With DFT (r2SCAN), we obtain for MoNi₆Zn (P4/mmm, no. 123) a Mo-4d N(E_F) per eV per Mo atom of 0.61, a Ni-3d N(E_F) per eV per Ni atom of 0.19 and a Zn-3d N(E_F) per eV per Zn atom of 0.002.

Calculations on Li₇Nb₁₂O₂₄ (P-1, no. 2) with DFT (r2SCAN) yield a Nb-4d N(E_F) per eV per Nb atom of 0.39 and an O-2p N(E_F) per eV per O atom of 0.054.

With DFT (r2SCAN), we obtain for ScNb5Mo6 (Immm) a Sc-3d N(E_F) per eV per Sc atom of 0.98, a Nb-4d N(E_F) per eV per Nb atom of 0.45 and a Mo-4d N(E_F) per eV per Mo atom of 0.96.

Calculations on B₆Ni₂₁Ti₂ (Fm-3m, no. 225) with DFT (r2SCAN) yield a Ti-3d N(E_F) per eV per Ti atom of 0.67, a Ni-3d N(E_F) per eV per Ni atom of 0.71 and a B-2p N(E_F) per eV per B atom of 0.25.

Calculations on P₄Ti₇ (C2/m, no. 12) with DFT (r2SCAN) yield a Ti-3d N(E_F) per eV per Ti atom of 0.90 and a P-3p N(E_F) per eV per P atom of 0.060.

Calculations on Cu₂Ge₂La₃Ni₂Si₂ (Immm, no. 71) with DFT (r2SCAN) yield a Si-3p N(E_F) per eV per Si atom of 0.41.

Calculations on V3Al2N (P4132) with DFT (r2SCAN) yield a V-3d N(E_F) per eV per V atom of 0.68, an Al-3p N(E_F) per eV per Al atom of 0.059 and a N-2p N(E_F) per eV per N atom of 0.053.

With r2SCAN+rVV10, we obtain for BaLiTe₂ (P4/nmm, no. 129) a Ba-5d N(E_F) per eV per Ba atom of 0.066, a Te-5s N(E_F) per eV per Te atom of 0.007 and a Te-5p N(E_F) per eV per Te atom of 0.19.